| compound | case | theory | remark | log10 of the prefactor of the reaction from the adsorbed state in s⁻¹ at 250 °C | common logarithm of the forward reaction rate coefficient (per second, from the adsorbed state) at 250 °C |
|---|---|---|---|---|---|
| pristine Ru(0001) | reaction Hf(MeCp)2Me(OMe) → Hf(MeCp)2(OMe)* + Me* (Hf(MeCp)2Me(OMe) = methoxo(methyl)bis(methylcyclopentadienyl)hafnium) at a full inhibitor layer of 3-hexyne (bound by hexyne → C6H9* + ½ H2; 3.2 per nm²), less one molecule per cell,, 10 Pa gas pressure, 1.57 nm² cell | transition-state theory on r²SCAN+rVV10 | not checked against measurements; an unconfirmed saddle; with estimated vibrations | 10.4 | -4.5 |